Computed values

[HISS] orthorhombic Al₅As₃Sb₂ (100) surface (Imm2), 8.3 Å slab: electron affinity = 3.97 eV
[r2SCAN+D3(BJ)] Sb2SSeTe (C2/m), sheet, 3 layers: electron affinity = 4.66 eV
[r2SCAN+D3(BJ)] rhombohedral FrKCl₂ (112̄0) surface (R3̄m), 7.0 Å slab: electron affinity = 1.11 eV
[r²SCAN] monoclinic RbCl₂F (010) surface (Cm), 4.6 Å slab: electron affinity = 3.42 eV
[r²SCAN] SrPS4 (P-1), (010) surface, 12.7 Å film: electron affinity = 4.11 eV
[r²SCAN] rhombohedral KScS₂ (112̄0) surface (R3̄m), 9.5 Å slab: electron affinity = 2.69 eV
[LDA] monoclinic hafnium triselenide (P2₁/m), nanosheet, 2 layers thick: electron affinity = 5.14 eV
[HSE06] monoclinic Hg₅SeTe₄ (010) surface (Cm), 4.6 Å slab: electron affinity = 3.59 eV
[PBEsol] monoclinic RbMgMnCl₆ (100) surface (C2), 13.0 Å slab: electron affinity = 5.91 eV
[PBEsol] monoclinic MgCdZn₄O₆ (100) surface (C2/m), 13.0 Å slab: electron affinity = 4.77 eV
[HISS] CsSrBiBr6 (P312), (11-20) surface, 15.3 Å film: electron affinity = 3.47 eV
[WC] Hf₂PtSe₄Te₂, Pt_Se⁰ center (site 3 of 4) in a sheet, 27 atoms/cell: electron affinity = 4.91 eV